| crystal | space group | method | remark | result |
|---|---|---|---|---|
| Lu2PdZnO6 | R-3 | MACE-MPA-0 (machine-learned potential) | - | heat of formation -2.3 eV atom⁻¹ |
| monoclinic Ir1 S1 Sn1 | No. 14 | DFT-r2SCAN | without LO-TO splitting | highest Γ-point phonon frequency 415 1/cm |